Computed values

Q³ α-cristobalite SiO$_{2}$(101) surface (4.9 SiOH nm⁻²), band of the Si-O stretch of OH bonded to Si (mixed with the bend of OH bonded to Si; motion of the slab's own bonds; 6 modes per cell) at the reacting site before the step O-H* + SiMe2(NMe2)2 → O-SiMe2(NMe2)* + HNMe2, supercell cross-section 1.6 nm²; rev-vdW-DF2 (remark: such values missed their lab check in r2SCAN+rVV10); ω$_{harm}$ (intensity-weighted mean) 895 cm-1